Computed values

compound	space group	system	method	remark	result
orthorhombic ZnSiO3	Amm2, no. 38	fixed ZnGeO3 cell	evGW0@r²SCAN	-	theoretical lowest direct band-gap energy E_dir 5.830 eV
YLuCo2	Pm	-	HSE	-	average DOS within approximately ±0.4 eV of the Fermi level 0.496 states/eV per atom
rhombohedral Cu3TaSe3Te	R3m, no. 160	-	GGA-PBEsol	without LO-TO splitting	highest phonon wavenumber at q = 0 (without LO–TO splitting) 277 cm^-1
monoclinic YGaI4	C2/m, no. 12	-	r²SCAN+rVV10	-	unit cell dimension a 15.62 Å; length of lattice vector b 4.401 Å; c-axis length 7.963 Å; crystallographic density D_x 4.622 g cm⁻³; average nearest-neighbor distance 3.043 Å; β (conventional cell) 119.0 °
tetragonal MgGa2SiN4	I-42m, no. 121	-	DFT-LDA	-	V/N 10.7 Å³ per atom
Mo3S2SeTe3	Cm	at 6 GPa	vdW-DF2	-	V/N 22.3 Å³ per atom
rhombohedral HgCN2	R-3m, no. 166	fixed CdCN2 cell	vdW-DF2	-	theoretical band gap E_g 0.61 eV
orthorhombic TiTaCo2Si2	Amm2, no. 38	-3.6% equibiaxial strain in (010)	GGA-PBEsol	without LO-TO splitting	highest phonon wavenumber at q = 0 (without LO–TO splitting) 422 cm^-1